First-principles data

| Compound | Symmetry | System | Method | Result |
|---|---|---|---|---|
| K4MnZnTe4 | No. 23 | - | PBE | magnetization M 0.50 μB/atom |
| InGa5As2Sb4 | No. 156 | neutral antimony vacancy (site 4 of 4), 36 atoms per supercell | r2SCAN | theoretical ε(lowest unoccupied) − ε(highest occupied) 0.000 eV |